Calculated properties

Task: estimate the r²SCAN+rVV10 result for the band of the O-H stretch of OH bonded to Hf and Si (one mode per cell) at the reacting site after the step O-HfCl(OH)2* + H2O → O-Hf(OH)3* + HCl (earlier: HfCl4 binds at O-H and loses Cl as HCl, then H2O replaces the grafted group's Cl with OH, releasing HCl (twice)) on α-cristobalite SiO2(101) with 4.9 single silanols per nm² (1.6 nm² cell) (remark: not checked against measurements; the product may have lower forms).
Answer: I$_{IR}$ per cell (E ⊥ surface) 13 km/mol

Task: estimate the r²SCAN+rVV10 result for the band of the bend of SiH bonded to three Si (10 modes per cell) at the reacting site before the step Si-H* + Ir(acac)3 → Si-Ir(acac)2* + Hacac on (2×1)-reconstructed Si(100) surface with each dimer atom capped by a single H (1.2 nm² surface cell) (remark: not checked against measurements).
Answer: I$_{IR}$ per cell (E ⊥ surface) 1.1 km/mol

Task: estimate the DFT-PBEsol result for the band of the O-H stretch of hydrogen-bonded OH bonded to In and Zn (one mode per cell) at the reacting site after the step O-H* + O-AlMe2* → (O)2AlMe* + CH4 (earlier: AlMe3 monomer binds at O-H and loses Me as CH4) on amorphous InGaZnO$_4$ slab bearing 6.9 OH per square nanometer of surface (1.2 nm² surface cell) (remark: not checked against measurements; one small patch, and a learned potential made the glass; another conformer than in r2SCAN+rVV10; the product may have lower forms; rough, from few k-points).
Answer: absolute IR intensity A per cell (E ∥ surface, both directions summed) 790 km/mol

Task: estimate the rev-vdW-DF2 result for the band of the rock of CH2 bonded to C and N (mixed with the rock of CH3 bonded to C; one mode per cell) at the reacting site after the step N-H* + Hf(NEtMe)4 → N-Hf(NEtMe)3* + HNEtMe on β-Si$_3$N$_4$(0001) with 6.0 NH$_2$/nm² and 6.0 NH/nm² (1.5 nm² surface cell) (remark: not checked against measurements; the product may have lower forms).
Answer: I$_{IR}$ per cell (E ⊥ surface) 0.0 km/mol